Computed values

Calculations on neutral antisite Mg on the Si sublattice (4-fold site) in Ba2MgAu4Si3 in P-4m2 (40 atoms per supercell) with r2SCAN+SOC yield a density of states within about 0.4 eV of the Fermi energy of 0.420 states/eV per atom.
With WC, we obtain for Ba3Pt7Sn2 in C2/m a density of states within about 0.4 eV of the Fermi energy of 0.410 states/eV per atom.
With hybrid DFT (HSE06), we obtain for a neutral Si vacancy defect in ZrNiSi in Pnma (24 atoms per supercell) a density of states within about 0.4 eV of the Fermi energy of 0.367 states/eV per atom.
With HISS, we obtain for a substitutional Sn impurity at the Ge site in Sr2Cu3Ga4Ge in P-4m2 (1 out of 4) a density of states within about 0.4 eV of the Fermi energy of 0.313 states/eV per atom.
With DFT (r2SCAN), we obtain for Ag substituting for Cu (site 1 of 2) in Sr2Cu3O5 in Cmmm (1 in 12) a density of states within about 0.4 eV of the Fermi energy of 0.243 states/eV per atom.
Calculations on a neutral Cr-on-V antisite in VCrMnGe in F-43m (32-atom cell) with r2SCAN+rVV10 (remark: doubtful: the run may have ended in a false, metastable or unconverged electronic or spin state) yield a density of states within about 0.4 eV of the Fermi energy of 0.556 states/eV per atom, a spin polarization near EF of -67.15 %, a cell spin magnetic moment of 19 μ_B and a maximum local spin moment of 1.872 μ_B.
With DFT (PBEsol), we obtain for a neutral Pt interstitial in PtAu2 in I4/mmm (27 atoms per supercell) (remark: doubtful) a density of states within about 0.4 eV of the Fermi energy of 0.535 states/eV per atom.
Calculations on Pt5SnSb in P4/mmm with HISS yield a density of states within about 0.4 eV of the Fermi energy of 0.281 states/eV per atom.
With SOGGA, we obtain for a neutral C vacancy defect (site 1 of 3) in Zr7C3N4 in Cm (42 atoms per supercell) a density of states within about 0.4 eV of the Fermi energy of 0.271 states/eV per atom.
With hybrid DFT (HSE06), we obtain for LaInAl in Pnma a density of states within about 0.4 eV of the Fermi energy of 0.554 states/eV per atom, a Hill shear modulus of 38.55 GPa, a VRH Young's modulus of 95.66 GPa and an isotropic Poisson ratio (VRH) of 0.241.
With HISS, we obtain for neutral antisite Mg on the Zn sublattice in ordered Mg0.875Zn0.125 in P-6m2 (48 atoms per supercell) (remark: doubtful) a density of states within about 0.4 eV of the Fermi energy of 0.272 states/eV per atom.
Calculations on a neutral Si vacancy (next to 4 C) in Si2C in I-4m2 (54-atom cell) with DFT (r2SCAN) yield a density of states within about 0.4 eV of the Fermi energy of 0.157 states/eV per atom.
With SOGGA11, we obtain for a substitutional Pd impurity at the Pt site (site 1 of 4) in Pt2Cu in P3m1 (1 out of 24) a density of states within about 0.4 eV of the Fermi energy of 0.860 states/eV per atom.
With HSEsol, we obtain for RuPdSi4 in R-3m a density of states within about 0.4 eV of the Fermi energy of 0.317 states/eV per atom.
With r2SCAN+SOC, we obtain for Ag substituting for Nb in A15 Nb3Al in Pm-3n (1 in 24) a density of states within about 0.4 eV of the Fermi energy of 0.974 states/eV per atom.
Calculations on a substitutional vanadium impurity at the W site in hR24-WB3 (25% V-doped) with SG4 yield a density of states within about 0.4 eV of the Fermi energy of 0.112 states/eV per atom.